AuPb4 in Ccce, strained +3% in shear between [100] and [001]
functional: PET-MAD-S 1.6 (machine-learned potential)
energy difference ΔE with respect to the unstrained lattice: 1.251 meV per atom
shear stress: 0.456 GPa